First-principles data

Task: estimate the r2SCAN result for triclinic Na4O4Pb [P-1, #2].
Answer: E_f -1.4 eV atom⁻¹

Task: estimate the r2SCAN result for hexagonal KO2Tl [P63/mmc, #194].
Answer: shear modulus G 32 GPa and elastic modulus (E) 86 GPa